Q: What does r2SCAN give for a Zn atom (bonded to 5 O; 2.51 Å from the defect) at interstitial H (charge +1; as a hydroxyl; nearest metals Zn at 2.5 Å, Zn at 2.5 Å, In at 2.7 Å, Ga at 3.0 Å and Ga at 3.0 Å) in melt-quenched amorphous InGaZnO4 (quench rate 270 K/ps) (remark: not checked against measurements; a learned potential made the glass; without the cell's charged background, about 0.2 eV higher per unit of positive charge; with the core hole its sign may differ)?
A: The initial-state Zn 1s binding-energy shift (relative to its element's mean in the defect-free film) is 0.07 eV and the initial-state Zn 1s binding-energy shift (relative to the same atom without the defect) is 0.39 eV.

Q: What does r2SCAN give for a Zn atom (bonded to 4 O; 3.32 Å from the defect) at interstitial H (charge +1; as a hydroxyl; nearest metals Zn at 2.5 Å, In at 2.7 Å, Ga at 2.8 Å, Ga at 3.0 Å and In at 3.1 Å) in In-Ga-Zn oxide (amorphous, 3:1:2 metal atomic ratio) (remark: not checked against measurements; a learned potential made the glass; the structure isn't a minimum in HSE06; without the cell's charged background, about 0.2 eV higher per unit of positive charge; with the core hole its sign may differ)?
A: The initial-state Zn 1s binding-energy shift (relative to its element's mean in the defect-free film) is 0.20 eV and the initial-state Zn 1s binding-energy shift (relative to the same atom without the defect) is 0.29 eV.

Task: estimate the r2SCAN result for a Zn atom (bonded to 4 O; 3.98 Å from the defect) at interstitial H (charge -1; as H on metal; nearest metals Ga at 1.7 Å, Ga at 1.7 Å, Ga at 2.8 Å, Ga at 3.1 Å and Zn at 3.3 Å) in In-Ga-Zn oxide (amorphous, 2:1:1 metal atomic ratio) (remark: not checked against measurements; a learned potential made the glass; usually not the lowest form at this charge; without the cell's charged background, about 0.2 eV higher per unit of positive charge; with the core hole its sign may differ).
Answer: initial-state Zn 1s binding-energy shift (relative to its element's mean in the defect-free film) -0.20 eV and initial-state Zn 1s binding-energy shift (relative to the same atom without the defect) 0.03 eV

Task: estimate the r2SCAN result for a Zn atom (bonded to 5 O; 3.93 Å from the defect) at interstitial H (charge -1; as a hydroxyl; nearest metals Zn at 2.4 Å, Ga at 2.5 Å, Zn at 2.6 Å, In at 2.8 Å and In at 3.0 Å) in In-Ga-Zn oxide (amorphous, 5:1:6 metal atomic ratio) (remark: not checked against measurements; a learned potential made the glass; it may ionize in a larger cell; metals trap two of the electrons, and in HSE06 such forms are almost never as stable as charge +1; without the cell's charged background, about 0.2 eV higher per unit of positive charge; with the core hole its sign may differ).
Answer: initial-state Zn 1s binding-energy shift (relative to its element's mean in the defect-free film) 0.07 eV and initial-state Zn 1s binding-energy shift (relative to the same atom without the defect) 0.06 eV

Q: What does r2SCAN give for a Zn atom (bonded to 4 O; 3.59 Å from the defect) at an O vacancy holding two H (charge 0; as two H on metals; the missing O was bonded to 4 Zn; nearest metals Zn at 1.9 Å, Zn at 2.0 Å, Zn at 2.1 Å, Zn at 2.1 Å and Zn at 3.7 Å) in In-Ga-Zn oxide (amorphous, 1:1:4 metal atomic ratio) (remark: not checked against measurements; a learned potential made the glass; includes a lasting rearrangement of the glass; with the core hole its sign may differ)?
A: The initial-state Zn 1s binding-energy shift (relative to its element's mean in the defect-free film) is 0.20 eV and the initial-state Zn 1s binding-energy shift (relative to the same atom without the defect) is -0.32 eV.

Q: What does r2SCAN give for a Zn atom (bonded to 4 O; 2.70 Å from the defect) at interstitial H (charge +1; as a hydroxyl; nearest metals Zn at 2.4 Å, Zn at 2.5 Å, Zn at 2.7 Å, Ga at 3.1 Å and Ga at 3.1 Å) in In-Ga-Zn oxide (amorphous, 1:2:1 metal atomic ratio) (remark: not checked against measurements; a learned potential made the glass; without the cell's charged background, about 0.2 eV higher per unit of positive charge; with the core hole its sign may differ)?
A: The initial-state Zn 1s binding-energy shift (relative to its element's mean in the defect-free film) is 0.04 eV and the initial-state Zn 1s binding-energy shift (relative to the same atom without the defect) is 0.11 eV.

Q: What does r2SCAN give for a Zn atom (with a share of the trapped electrons; neighbours O at 1.99, 2.06 and 2.14 Å; nearest metal Zn at 2.50 Å; 1.78 Å from the defect) at an O vacancy (charge 0; the missing O was bonded to 1 In, 1 Ga and 2 Zn; nearest metals Zn at 1.6 Å, Ga at 1.8 Å, Zn at 1.8 Å, In at 2.9 Å and Zn at 3.4 Å) in In-Ga-Zn oxide (amorphous, 2:1:2 metal atomic ratio) (remark: not checked against measurements; a learned potential made the glass; with the core hole its sign may differ)?
A: The initial-state Zn 1s binding-energy shift (relative to its element's mean in the defect-free film) is 0.74 eV and the initial-state Zn 1s binding-energy shift (relative to the same atom without the defect) is 0.55 eV.

Q: What does r2SCAN give for a Zn atom (bonded to 4 O; 3.55 Å from the defect) at an O vacancy holding one H (charge +1; as H on metal; the missing O was bonded to 4 In and 1 Zn; nearest metals Zn at 1.9 Å, In at 2.4 Å, In at 2.6 Å, In at 2.8 Å and In at 2.8 Å) in amorphous ternary oxide containing indium and zinc in a mole ratio of 5 to 1 (remark: not checked against measurements; a learned potential made the glass; without the cell's charged background, about 0.2 eV higher per unit of positive charge; with the core hole its sign may differ)?
A: The initial-state Zn 1s binding-energy shift (relative to its element's mean in the defect-free film) is 0.07 eV and the initial-state Zn 1s binding-energy shift (relative to the same atom without the defect) is 0.23 eV.

Q: What does r2SCAN give for a Zn atom (bonded to 3 O; to 4 O without the defect; 1.67 Å from the defect) at an O vacancy (charge 0; the missing O was bonded to 2 In and 2 Zn; nearest metals Zn at 1.7 Å, In at 1.8 Å, In at 2.1 Å, Zn at 2.9 Å and Zn at 3.5 Å) in amorphous ternary oxide containing indium and zinc in a mole ratio of 1 to 2 (remark: not checked against measurements; a learned potential made the glass; it may ionize in a larger cell; with the core hole its sign may differ)?
A: The initial-state Zn 1s binding-energy shift (relative to its element's mean in the defect-free film) is 0.57 eV and the initial-state Zn 1s binding-energy shift (relative to the same atom without the defect) is 0.61 eV.

Q: What does r2SCAN give for a Zn atom (bonded to 4 O; 1.91 Å from the defect) at an O vacancy holding one H (charge +1; as H on metal; the missing O was bonded to 4 Zn; nearest metals Zn at 1.9 Å, Zn at 2.0 Å, Zn at 2.0 Å, Zn at 2.8 Å and Zn at 3.1 Å) in amorphous ternary oxide containing indium and zinc in a mole ratio of 1 to 5 (remark: not checked against measurements; a learned potential made the glass; without the cell's charged background, about 0.2 eV higher per unit of positive charge; with the core hole its sign may differ)?
A: The initial-state Zn 1s binding-energy shift (relative to its element's mean in the defect-free film) is 0.60 eV and the initial-state Zn 1s binding-energy shift (relative to the same atom without the defect) is 0.27 eV.

Q: What does r2SCAN give for a Zn atom (bonded to 4 O; 3.08 Å from the defect) at an O vacancy holding one H (charge +1; as H on metal; the missing O was bonded to 1 In and 3 Zn; nearest metals Zn at 1.7 Å, In at 2.1 Å, Zn at 2.2 Å, Zn at 2.5 Å and Zn at 3.1 Å) in amorphous ternary oxide containing indium and zinc in a mole ratio of 1 to 3 (remark: not checked against measurements; a learned potential made the glass; without the cell's charged background, about 0.2 eV higher per unit of positive charge; with the core hole its sign may differ)?
A: The initial-state Zn 1s binding-energy shift (relative to its element's mean in the defect-free film) is 0.20 eV and the initial-state Zn 1s binding-energy shift (relative to the same atom without the defect) is 0.04 eV.

Task: estimate the r2SCAN result for a Zn atom (bonded to 3 O; to 4 O without the defect; 2.41 Å from the defect) at an O vacancy holding one H (charge +1; as H on metal; the missing O was bonded to 1 In, 1 Ga and 2 Zn; nearest metals Ga at 1.8 Å, Zn at 2.0 Å, Zn at 2.4 Å, In at 2.6 Å and Zn at 3.5 Å) in In-Ga-Zn oxide (amorphous, 2:1:3 metal atomic ratio) (remark: not checked against measurements; a learned potential made the glass; without the cell's charged background, about 0.2 eV higher per unit of positive charge; with the core hole its sign may differ).
Answer: initial-state Zn 1s binding-energy shift (relative to its element's mean in the defect-free film) 0.78 eV and initial-state Zn 1s binding-energy shift (relative to the same atom without the defect) 0.81 eV

Task: estimate the r2SCAN result for a Zn atom (bonded to 4 O; 3.44 Å from the defect) at an O vacancy holding one H (charge -1; as H on metal; the missing O was bonded to 1 Ga and 3 Zn; nearest metals Zn at 1.5 Å, Zn at 1.6 Å, Zn at 1.8 Å, Zn at 2.0 Å and Zn at 3.3 Å) in amorphous ternary oxide containing gallium and zinc in a mole ratio of 1 to 2 (remark: not checked against measurements; a learned potential made the glass; metals trap two of the electrons, and in HSE06 such forms are almost never as stable as charge +1; without the cell's charged background, about 0.2 eV higher per unit of positive charge; with the core hole its sign may differ).
Answer: initial-state Zn 1s binding-energy shift (relative to its element's mean in the defect-free film) -0.64 eV and initial-state Zn 1s binding-energy shift (relative to the same atom without the defect) -0.24 eV

Task: estimate the r2SCAN result for a Zn atom (bonded to 4 O; 2.62 Å from the defect) at an O vacancy holding one H (charge -1; as H on metal; the missing O was bonded to 1 In, 1 Ga and 2 Zn; nearest metals Ga at 1.5 Å, Zn at 1.9 Å, Zn at 2.6 Å, In at 2.7 Å and Ga at 3.6 Å) in amorphous In-Ga-Zn oxide (In:Ga:Zn = 1:3:2) (remark: not checked against measurements; a learned potential made the glass; it may ionize in a larger cell; metals trap two of the electrons, and in HSE06 such forms are almost never as stable as charge +1; without the cell's charged background, about 0.2 eV higher per unit of positive charge; with the core hole its sign may differ).
Answer: initial-state Zn 1s binding-energy shift (relative to its element's mean in the defect-free film) 0.25 eV and initial-state Zn 1s binding-energy shift (relative to the same atom without the defect) -0.19 eV

Q: What does r2SCAN give for a Zn atom (neighbours O at 1.91, 1.97, 2.00 and 2.07 Å; nearest metal Ga at 3.11 Å; 2.37 Å from the defect) at interstitial H (charge +1; as a hydroxyl; nearest metals Zn at 2.4 Å, Zn at 2.4 Å, In at 2.7 Å, In at 3.4 Å and Ga at 3.5 Å) in In-Ga-Zn oxide (amorphous, 2:2:1 metal atomic ratio) (remark: not checked against measurements; a learned potential made the glass; without the cell's charged background, about 0.2 eV higher per unit of positive charge; with the core hole its sign may differ)?
A: The initial-state Zn 1s binding-energy shift (relative to its element's mean in the defect-free film) is 0.20 eV and the initial-state Zn 1s binding-energy shift (relative to the same atom without the defect) is 0.30 eV.

Q: What does r2SCAN give for a Zn atom (bonded to 4 O; 3.34 Å from the defect) at an O vacancy holding one H (charge +1; as H on metal; the missing O was bonded to 3 Ga; nearest metals Ga at 1.9 Å, Ga at 2.4 Å, Ga at 2.6 Å, Ga at 3.0 Å and Zn at 3.3 Å) in amorphous ternary oxide containing gallium and zinc in a mole ratio of 2 to 1 (remark: not checked against measurements; a learned potential made the glass; includes a lasting rearrangement of the glass; without the cell's charged background, about 0.2 eV higher per unit of positive charge; with the core hole its sign may differ)?
A: The initial-state Zn 1s binding-energy shift (relative to its element's mean in the defect-free film) is 0.13 eV and the initial-state Zn 1s binding-energy shift (relative to the same atom without the defect) is -0.34 eV.